Simulation summary

the reaction CH3OH* → CH3* + OH* on Mo(110) precovered with 7.1 F per nm², 1.12 nm² cell by optB88-vdW//rev-vdW-DF2 (remark: the same calculation in rev-vdW-DF2 missed its lab check on clean surfaces' barriers; the layer rearranges into a higher form than its reference, and a lower one may exist; the barrier may be too high, as the path starts above the reactants' lowest state) -> reverse activation barrier from the separately adsorbed products 2.43 eV